Task: estimate the r2SCAN+U result for Ba9Ca3La4Fe8O30 (P1).
Answer: elastic constant (C11) 152 GPa, elastic constant (C12) 58.2 GPa, elastic constant (C13) 59.5 GPa, elastic constant (C22) 183 GPa, elastic constant (C23) 72.7 GPa and elastic constant (C33) 184 GPa

Task: estimate the DFT-r2SCAN result for Ca2PdZn4Ga3 (P-4m2).
Answer: volume 18.8 Å³/atom

Q: What does r2SCAN+rVV10 give for YMg2Bi2 (P-3m1)?
A: The field gradient Vzz (Bi) is -3.23 ×10²¹ V/m², the field gradient's asymmetry (Bi) is 0.00, the quadrupole coupling size (Bi) is 33.0 MHz and the highest NQR line (Bi) is 5.50 MHz.

Task: estimate the DFT-r2SCAN result for La5PdGe2 (Pbam).
Answer: computed band gap 0.00 eV